Calculated properties

Q: What does MACE-MPA-0 (machine-learned potential) give for orthorhombic V₅Au (space group Cmmm)?
A: The lowest optical phonon frequency at Γ (imaginary shown as negative) is 92.88 cm^-1.

Q: What does GGA-PBEsol give for W2Al5 (space group P4/mbm)?
A: The lowest optical phonon frequency at Γ (imaginary shown as negative) is 67.77 cm^-1.

Q: What does PET-OMat-S (machine-learned potential) give for tetragonal Zr₂AuAl₂ (space group P4/mbm)?
A: The lowest optical phonon frequency at Γ (imaginary shown as negative) is 44.04 cm^-1.

Task: estimate the MACE-MPA-0 (machine-learned potential) result for hexagonal ZrNi₂Si (space group P6₃/mmc).
Answer: lowest optical phonon frequency at Γ (imaginary shown as negative) 129.3 cm^-1

Task: estimate the GGA-PBEsol result for cubic Co₄InS₈ (space group F-43m).
Answer: lowest optical phonon frequency at Γ (imaginary shown as negative) 111.4 cm^-1

Task: estimate the MACE-MPA-0+D3(BJ) (machine-learned potential) result for monoclinic rubidium trichlorostannate (space group P2₁/m).
Answer: lowest optical phonon frequency at Γ (imaginary shown as negative) 18.40 cm^-1

Q: What does PET-MAD-S 1.6 (machine-learned potential) give for tetragonal Zr₈Cu (space group I4/mmm) (remark: doubtful: it relaxed to a cell whose proportions differ from the given one's by over 8%)?
A: The lowest optical phonon frequency at Γ (imaginary shown as negative) is 68.22 cm^-1.

Task: estimate the SevenNet-l3i5 (machine-learned potential) result for monoclinic ordered Hg₀.₆Zn₀.₄Te (space group C2).
Answer: lowest optical phonon frequency at Γ (imaginary shown as negative) 23.23 cm^-1

Task: estimate the PET-OMat-S (machine-learned potential) result for tetragonal MnCoNi₂ (space group I4/mmm).
Answer: lowest optical phonon frequency at Γ (imaginary shown as negative) 188.1 cm^-1

Q: What does PET-OMAD-S (machine-learned potential) give for hexagonal CaCuSn (space group P-62m)?
A: The lowest optical phonon frequency at Γ (imaginary shown as negative) is 90.59 cm^-1.

Task: estimate the GGA-PBEsol result for monoclinic NaCoNi₂O₆ (space group C2/m).
Answer: lowest optical phonon frequency at Γ (imaginary shown as negative) 107.0 cm^-1

Q: What does PET-OMAD-S (machine-learned potential) give for tetragonal TaSi₂C₃ (space group I-4m2)?
A: The lowest optical phonon frequency at Γ (imaginary shown as negative) is 161.2 cm^-1.